Simulation summary

gaseous W((CH3)3CNH)Cl4 by ωB97X-D3(BJ) -> dipole moment 4.05 D
oxygen vacancy in 5:1:6 amorphous In-Ga-Zn oxide (In:Ga:Zn cation ratio), E_F at the CBM, referenced to ½O2 by HISS (remark: a learned potential made the glass; not checked against measurements) -> standard deviation over sites of the formation energy (charge +2) 0.70 eV
clean Ru(0001), reaction BuCCH → C6H9* + H* (by C-H scission; BuCCH = 1-hexyne), 1.01 nm² surface unit cell by r2SCAN+rVV10 (remark: this method missed its lab check on barriers) -> activation barrier (from the adsorbed state) 0.62 eV, transition-state energy (relative to the separated reactants) -3.09 eV
amorphous InGaZnO4 (a-InGaZnO4), O atom (bonded to 3 In; 3.43 Å from the defect) at an O vacancy holding two H (charge +2; as one H on metal and a hydroxyl; the missing O was bonded to 1 In, 1 Ga and 1 Zn; nearest metals Zn at 1.9 Å, Ga at 2.0 Å, In at 2.5 Å, Ga at 2.7 Å and Ga at 3.1 Å) by r²SCAN (remark: such values missed their lab check; a learned potential made the glass) -> quadrupole coupling C_Q of ¹⁷O 4.79 MHz, field-gradient asymmetry η 0.20